DFT results

Mn-Co compound MnCo (P-6m2)
functional: PBEsol+DMFT
largest lasting moment of a d shell in the paramagnet: 0.551 μB
largest instantaneous moment of a d shell: 2.142 μB
mass enhancement of the quasiparticles: 1.601

rock-salt NbC (Fm-3m)
functional: PBEsol+DMFT
largest lasting moment of a d shell in the paramagnet: 0.060 μB
largest instantaneous moment of a d shell: 1.654 μB
mass enhancement of the quasiparticles: 1.058

Ti-Ag compound TiAg (Pmma), (010) biaxial strain, ε = -2.4%
functional: PBEsol+DMFT
largest lasting moment of a d shell in the paramagnet: 0.711 μB
largest instantaneous moment of a d shell: 1.805 μB
mass enhancement of the quasiparticles: 1.708

V₆CN₂ (P-31m), constrained to the Ta₆CN₂ lattice
functional: PBEsol+DMFT
largest lasting moment of a d shell in the paramagnet: 0.350 μB
largest instantaneous moment of a d shell: 1.953 μB
mass enhancement of the quasiparticles: 1.496